interstitial C at the Σ3 (112)[1-10] symmetric tilt grain boundary in CsCl-type NiAl, 4.98 solute atoms per nm² / PBEsol + Landauer transport (remark: the same calculation in r2SCAN missed its lab check on pure metals' clean boundaries) / solute-induced increase in specific grain boundary resistance 0.502 fΩ m² / RA 0.782 fΩ m² / mean electron reflection probability 45.1 % / G/A (Landauer) 0.5764 ×10¹⁵ S/m²
Si substituting for Ru at the Σ3 (112)[1-10] symmetric tilt grain boundary in CsCl-type RuAl, with 4.59 solute atoms per square nanometre / r2SCAN + Landauer transport (remark: this method missed its lab check on pure metals' clean boundaries; the solute changed the boundary's structure; may not be converged) / solute-induced increase in specific grain boundary resistance 1.31 fΩ m² / RA 1.97 fΩ m² / mean electron reflection probability 72.9 % / G/A (Landauer) 0.3707 ×10¹⁵ S/m²
C11b MoSi2 (112)[1-10] symmetric tilt GB with Sn on Si sites, with 1.22 solute atoms per square nanometre / LAK + Landauer transport (remark: the same calculation in r2SCAN missed its lab check on pure metals' clean boundaries; may not be converged; sensitive to the cell, as the crystal has few channels) / solute-induced increase in specific grain boundary resistance -3.4 fΩ m² / RA 12.9 fΩ m² / mean electron reflection probability 60.1 % / G/A (Landauer) 0.04643 ×10¹⁵ S/m²
Co at the Σ = 9 (114)[1-10] symmetric tilt grain boundary in fcc Cu, substitutional at Cu site, 3.69 solute atoms/nm² / PBEsol + Landauer transport (remark: the same calculation in r2SCAN missed its lab check on pure metals' clean boundaries; a lower structure may exist; the solute hardly binds there; the solute's site lies off the boundary plane; the functionals differ widely on the added resistance; what a magnetic solute adds depends strongly on the functional; may not be converged) / solute-induced increase in specific grain boundary resistance 0.187 fΩ m² / RA 0.305 fΩ m² / mean electron reflection probability 25.7 % / G/A (Landauer) 0.8439 ×10¹⁵ S/m²
F in fcc Rh (at the Σ5 (001) twist GB), substitutional at Rh site, 1.38 solute atoms/nm² / r2SCAN + Landauer transport (remark: this method missed its lab check on pure metals' clean boundaries; may not be converged) / solute-induced increase in specific grain boundary resistance 0.036 fΩ m² / RA 0.434 fΩ m² / mean electron reflection probability 50.8 % / G/A (Landauer) 1.171 ×10¹⁵ S/m²
Ru in bcc Mo (at the Σ13 (431)[-111] STGB), substitutional at Mo site, 3.95 solute atoms/nm² / PBEsol + Landauer transport (remark: the same calculation in r2SCAN missed its lab check on pure metals' clean boundaries; may not be converged) / solute-induced increase in specific grain boundary resistance 0.036 fΩ m² / RA 0.807 fΩ m² / mean electron reflection probability 49.7 % / G/A (Landauer) 0.6159 ×10¹⁵ S/m²
Si substituting for Ni at the (111) twin boundary in MnP-type NiSi, 0.88 solute atoms per nm² / LAK + Landauer transport (remark: the same calculation in r2SCAN missed its lab check on pure metals' clean boundaries; may not be converged) / solute-induced increase in specific grain boundary resistance -0.060 fΩ m² / RA 1.57 fΩ m² / mean electron reflection probability 48.8 % / G/A (Landauer) 0.3107 ×10¹⁵ S/m²
Ag substitutionals on Si sites at the (011) TB in C54 TiSi2, solute loading 3.53 atoms nm⁻², a the shortest axis, c the longest / LAK + Landauer transport (remark: the same calculation in r2SCAN missed its lab check on pure metals' clean boundaries; may not be converged) / solute-induced increase in specific grain boundary resistance 1.05 fΩ m² / RA 1.87 fΩ m² / mean electron reflection probability 53.5 % / G/A (Landauer) 0.2862 ×10¹⁵ S/m²
Si at the Σ11 [1-10] symmetric tilt grain boundary with (113) boundary plane in fcc Ir, substitutional at Ir site, 2.72 solute atoms/nm² / PBEsol + spin-orbit coupling + Landauer transport (remark: the same calculation in r2SCAN missed its lab check on pure metals' clean boundaries; may not be converged) / solute-induced increase in specific grain boundary resistance 0.181 fΩ m² / RA 0.509 fΩ m² / mean electron reflection probability 49.7 % / G/A (Landauer) 0.9757 ×10¹⁵ S/m²
Si at the (11-21)[1-100] symmetric tilt grain boundary in hcp Ru, substituting for Ru, 1.19 solute atoms per nm² / PBEsol + Landauer transport (remark: the same calculation in r2SCAN missed its lab check on pure metals' clean boundaries; may not be converged) / solute-induced increase in specific grain boundary resistance 0.090 fΩ m² / RA 0.488 fΩ m² / mean electron reflection probability 43.2 % / G/A (Landauer) 0.8858 ×10¹⁵ S/m²
Sc substituting for Al at the asymmetric 35.4° grain boundary (1 -4 1)/(-11 -4 5) (Σ27) in L12 Al3Sc, most favorable arrangement found at an antisite density of 1.88 nm⁻² / r2SCAN + Landauer transport (remark: this method missed its lab check on pure metals' clean boundaries; includes any change in the boundary's own structure) / solute-induced increase in specific grain boundary resistance 0.101 fΩ m²